DFT results

| formula | space group | system | functional | lowest optical phonon at the zone centre (negative if imaginary) [cm⁻¹] |
|---|---|---|---|---|
| C3GeSi4 | Pmm2 | -1% biaxial strain parallel to (001) | PET-MAD-S 1.6 (machine-learned potential) | 163.5 |
| AuHf2W | P4/mmm | - | hybrid DFT (HSE06) | 90.32 |